Calculated properties

Crystal & Symmetry & System & Method & Surface formation energy [J m-2] & lab value \\
\hline
La₂AgAu (211) & #225 & - & PBE & 0.77 & - \\
CsAg₃Te₂ (001) & #12 & - & r2SCAN+rVV10 & 0.33 & - \\
PdHg₂ (100) & #123 & same orientation, cut at a different position & r²SCAN & 0.60 & - \\
rutile TaO₂ (101) & - & - & r²SCAN & 1.31 & - \\
Ti₃Ge₃Sb₂S (001) & #11 & - & r²SCAN & 0.63 & - \\
CdI (10-1) & #12 & - & r2SCAN+D4 & 0.17 & - \\
AcB₂P₂O₂N₅ (110) & #31 & - & r²SCAN & 1.35 & - \\
BaHo₂PdO₅ (201) & #127 & - & r²SCAN & 1.54 & - \\
YTiO₂N (010) & #9 & - & r²SCAN & 1.33 & - \\
Y₂AlSi₂ (110) & #71 & - & r²SCAN & 1.28 & - \\
Mo & Im-3m & (310) surface & PBE & 3.13 & Mo (Im-3m): mean surface energy 1.96 J/m² (solid at melting point) \\
Pt₂PdGa (111) & #123 & - & r²SCAN & 1.41 & - \\
Ca₂Ir₂Ge (001) & #71 & - & r²SCAN & 0.85 & - \\
B-Ta₂O₅ (11-1) & - & - & r²SCAN & 1.13 & - \\
Pd₄PbGeAs₂ (011) & #44 & - & r2SCAN+rVV10 & 0.99 & - \\
ThFe₂Si₂ (001) & #139 & nonmagnetic calculation & r²SCAN & 1.71 & - \\